Calculated properties

The (100) surface of Ca3Ga2Ge2 (space group Immm, orthorhombic) (t_film = 10.1 Å) was studied in HSEsol, where its E_vac − E_F equals 3.9 eV.
The (110) surface of LiMgPdSn-type TiFeCoSn (t_film = 6.3 Å) was studied in DFT-LDA (remark: doubtful: it includes the strain energy of another functional's geometry), where its surface energy equals 2.3 J m-2.
Within HISS, the (100) surface of YB (space group Cmcm, orthorhombic) (t_film = 8.8 Å) is found to have a density of states within about 0.2 eV of the Fermi energy of 0.490 states/eV per atom.
The (10-10) surface of CsMnBr3 (space group P63/mmc) (6.5 Å film) was studied in PBEsol+SOC (remark: not the ground state), where its maximum site-projected spin moment equals 4.404 μ_B and its magnitude of the largest atomic orbital magnetic moment equals 0.010 μ_B.